MS1 gives Ba2ZnPb (space group #225) a mean atomic volume of 37.3 A^3/atom.

DFT-r2SCAN predicts that Mg2ZnO3 (space group #71) (at 2 GPa) has a mean atomic volume of 9.3 A^3/atom.

DFT-r2SCAN gives NbGe2 (niobium digermanide) (space group #139) a mean atomic volume of 16.3 A^3/atom.

DFT-HSE06 gives Hf3Rh6Zn2Ga (space group #71) a mean atomic volume of 15.2 A^3/atom.